When Ba2AgGa7 [P-4m2] is calculated with r²SCAN, the Fermi-level DOS projected onto Ba 5d orbitals (per eV per Ba atom) is 0.36, the Fermi-level DOS projected onto Ag 4d orbitals (per eV per Ag atom) is 0.074, the Fermi-level DOS projected onto Ga 4s orbitals (per eV per Ga atom) is 0.041 and the Fermi-level DOS projected onto Ga 4p orbitals (per eV per Ga atom) is 0.30.
When MgHf5Pd6 [Immm] is calculated with r²SCAN, the Fermi-level DOS projected onto Hf 5d orbitals (per eV per Hf atom) is 1.05 and the Fermi-level DOS projected onto Pd 4d orbitals (per eV per Pd atom) is 0.23.
We ran r²SCAN on BaBePuN3 [P21/m] and found that its Fermi-level DOS projected onto Ba 5d orbitals (per eV per Ba atom) is 0.030, its Fermi-level DOS projected onto Pu 6d orbitals (per eV per Pu atom) is 0.038, its Fermi-level DOS projected onto Pu 5f orbitals (per eV per Pu atom) is 0.58 and its Fermi-level DOS projected onto N 2p orbitals (per eV per N atom) is 0.065.
When Ba7PdAg4 [Cm] is calculated with r²SCAN, the Fermi-level DOS projected onto Ba 5d orbitals (per eV per Ba atom) is 0.77, the Fermi-level DOS projected onto Pd 4d orbitals (per eV per Pd atom) is 0.033 and the Fermi-level DOS projected onto Ag 4d orbitals (per eV per Ag atom) is 0.015.
When SrAg2GaGe [I4mm] is calculated with r²SCAN, the Fermi-level DOS projected onto Sr 4d orbitals (per eV per Sr atom) is 0.41, the Fermi-level DOS projected onto Ag 4d orbitals (per eV per Ag atom) is 0.073, the Fermi-level DOS projected onto Ga 4s orbitals (per eV per Ga atom) is 0.050, the Fermi-level DOS projected onto Ga 4p orbitals (per eV per Ga atom) is 0.53, the Fermi-level DOS projected onto Ge 4s orbitals (per eV per Ge atom) is 0.044 and the Fermi-level DOS projected onto Ge 4p orbitals (per eV per Ge atom) is 0.48.
We ran r²SCAN on PbIr2O6 [P-31m] and found that its Fermi-level DOS projected onto Pb 6s orbitals (per eV per Pb atom) is 0.034, its Fermi-level DOS projected onto Pb 6p orbitals (per eV per Pb atom) is 0.089, its Fermi-level DOS projected onto Ir 5d orbitals (per eV per Ir atom) is 0.74 and its Fermi-level DOS projected onto O 2p orbitals (per eV per O atom) is 0.24.
When La4SiBiTe2 [P2/m] is calculated with r2SCAN+rVV10, the Fermi-level DOS projected onto Te 5p orbitals (per eV per Te atom) is 0.053.
When SrIrCu3 [Cmcm] is calculated with r²SCAN, the Fermi-level DOS projected onto Sr 4d orbitals (per eV per Sr atom) is 0.39, the Fermi-level DOS projected onto Ir 5d orbitals (per eV per Ir atom) is 0.66 and the Fermi-level DOS projected onto Cu 3d orbitals (per eV per Cu atom) is 0.11.
When IrMoO6 [P21/c] is calculated with r²SCAN, the Fermi-level DOS projected onto Ir 5d orbitals (per eV per Ir atom) is 0.43, the Fermi-level DOS projected onto Mo 4d orbitals (per eV per Mo atom) is 0.048 and the Fermi-level DOS projected onto O 2p orbitals (per eV per O atom) is 0.12.
We ran r²SCAN on CrNiRuGa [F-43m] and found that its Fermi-level DOS projected onto Cr 3d orbitals (per eV per Cr atom) is 0.86, its Fermi-level DOS projected onto Ni 3d orbitals (per eV per Ni atom) is 0.12, its Fermi-level DOS projected onto Ru 4d orbitals (per eV per Ru atom) is 0.69, its Fermi-level DOS projected onto Ga 4s orbitals (per eV per Ga atom) is 0.024 and its Fermi-level DOS projected onto Ga 4p orbitals (per eV per Ga atom) is 0.11.
We ran r²SCAN on TiCo2Sn2 [Pmmn] and found that its Fermi-level DOS projected onto Ti 3d orbitals (per eV per Ti atom) is 0.41, its Fermi-level DOS projected onto Co 3d orbitals (per eV per Co atom) is 0.30, its Fermi-level DOS projected onto Sn 5s orbitals (per eV per Sn atom) is 0.015 and its Fermi-level DOS projected onto Sn 5p orbitals (per eV per Sn atom) is 0.15.
We ran r²SCAN on Y3MgPt12 [P4/mmm] and found that its Fermi-level DOS projected onto Y 4d orbitals (per eV per Y atom) is 0.28 and its Fermi-level DOS projected onto Pt 5d orbitals (per eV per Pt atom) is 0.82.
We ran r²SCAN on Ti2Nb6Rh [C2/m] and found that its Fermi-level DOS projected onto Ti 3d orbitals (per eV per Ti atom) is 1.40, its Fermi-level DOS projected onto Nb 4d orbitals (per eV per Nb atom) is 0.98 and its Fermi-level DOS projected onto Rh 4d orbitals (per eV per Rh atom) is 0.35.
We ran r²SCAN on La8Ag2Zn [C2/m] and found that its Fermi-level DOS projected onto La 5d orbitals (per eV per La atom) is 1.13, its Fermi-level DOS projected onto La 4f orbitals (per eV per La atom) is 0.13, its Fermi-level DOS projected onto Ag 4d orbitals (per eV per Ag atom) is 0.070 and its Fermi-level DOS projected onto Zn 3d orbitals (per eV per Zn atom) is 0.020.
We ran r²SCAN on Ti5Ta5P6 [Amm2] and found that its Fermi-level DOS projected onto Ti 3d orbitals (per eV per Ti atom) is 0.73, its Fermi-level DOS projected onto Ta 5d orbitals (per eV per Ta atom) is 0.88 and its Fermi-level DOS projected onto P 3p orbitals (per eV per P atom) is 0.070.
We ran r²SCAN on La3Ir2O [C2/c] and found that its Fermi-level DOS projected onto La 5d orbitals (per eV per La atom) is 0.43, its Fermi-level DOS projected onto La 4f orbitals (per eV per La atom) is 0.049, its Fermi-level DOS projected onto Ir 5d orbitals (per eV per Ir atom) is 0.24 and its Fermi-level DOS projected onto O 2p orbitals (per eV per O atom) is 0.037.
We ran r²SCAN on Hf3NbSn2C2 [P3m1] and found that its Fermi-level DOS projected onto Hf 5d orbitals (per eV per Hf atom) is 0.48, its Fermi-level DOS projected onto Nb 4d orbitals (per eV per Nb atom) is 1.32, its Fermi-level DOS projected onto Sn 5s orbitals (per eV per Sn atom) is 0.033, its Fermi-level DOS projected onto Sn 5p orbitals (per eV per Sn atom) is 0.25 and its Fermi-level DOS projected onto C 2p orbitals (per eV per C atom) is 0.070.
We ran r²SCAN on LaAgIn6 [Cmmm] and found that its Fermi-level DOS projected onto La 5d orbitals (per eV per La atom) is 0.79, its Fermi-level DOS projected onto La 4f orbitals (per eV per La atom) is 0.13, its Fermi-level DOS projected onto Ag 4d orbitals (per eV per Ag atom) is 0.045, its Fermi-level DOS projected onto In 5s orbitals (per eV per In atom) is 0.087 and its Fermi-level DOS projected onto In 5p orbitals (per eV per In atom) is 0.34.
We ran r2SCAN+rVV10 on La6Co2Pt [P-31m] and found that its Fermi-level DOS projected onto La 5d orbitals (per eV per La atom) is 0.97, its Fermi-level DOS projected onto La 4f orbitals (per eV per La atom) is 0.078, its Fermi-level DOS projected onto Co 3d orbitals (per eV per Co atom) is 0.23 and its Fermi-level DOS projected onto Pt 5d orbitals (per eV per Pt atom) is 0.053.
We ran r²SCAN on MoNi4Rh [F-43m] and found that its Fermi-level DOS projected onto Mo 4d orbitals (per eV per Mo atom) is 0.83, its Fermi-level DOS projected onto Ni 3d orbitals (per eV per Ni atom) is 0.73 and its Fermi-level DOS projected onto Rh 4d orbitals (per eV per Rh atom) is 1.01.
When La2CuAu [P21/m] is calculated with r²SCAN, the Fermi-level DOS projected onto La 5d orbitals (per eV per La atom) is 0.88, the Fermi-level DOS projected onto La 4f orbitals (per eV per La atom) is 0.093, the Fermi-level DOS projected onto Cu 3d orbitals (per eV per Cu atom) is 0.055 and the Fermi-level DOS projected onto Au 5d orbitals (per eV per Au atom) is 0.048.
We ran r²SCAN on MgNbRu2 [Fm-3m] and found that its Fermi-level DOS projected onto Nb 4d orbitals (per eV per Nb atom) is 0.60 and its Fermi-level DOS projected onto Ru 4d orbitals (per eV per Ru atom) is 0.77.
When Mg4Au5Bi [P4/mmm] is calculated with r²SCAN, the Fermi-level DOS projected onto Au 5d orbitals (per eV per Au atom) is 0.046, the Fermi-level DOS projected onto Bi 6s orbitals (per eV per Bi atom) is 0.031 and the Fermi-level DOS projected onto Bi 6p orbitals (per eV per Bi atom) is 0.43.
We ran r²SCAN on La4N3F [Cmmm] and found that its Fermi-level DOS projected onto La 5d orbitals (per eV per La atom) is 0.53, its Fermi-level DOS projected onto La 4f orbitals (per eV per La atom) is 0.080, its Fermi-level DOS projected onto N 2p orbitals (per eV per N atom) is 0.059 and its Fermi-level DOS projected onto F 2p orbitals (per eV per F atom) is 0.027.